hydroxylated α-cristobalite SiO2(101) (single silanols, 4.9 OH/nm²), band of the Si-O stretch of OH bonded to Si (mixed with the bend of OH bonded to Si; motion of the slab's own bonds; 9 modes per cell) at the reacting site before the step O-SiMe3* + AlCl3 → O-AlCl2* + SiMe3Cl (earlier: SiMe3(NMe2) binds at O-H and loses NMe2 as HNMe2), 1.6 nm² cell / PBEsol (remark: not checked against measurements) / integrated IR absorption intensity per cell, polarised along the surface normal 530 km/mol
otherwise H-covered Si(110), band of the bend of SiH bonded to three Si (4 modes per cell) at the reacting site before the step Br* + H* → HBr(g) (at two bonded surface atoms (Ge-Br and Ge-H)), 1.3 nm² cell / r²SCAN+rVV10 (remark: not checked against measurements) / integrated IR absorption intensity per cell, polarised along the surface normal 1.6 km/mol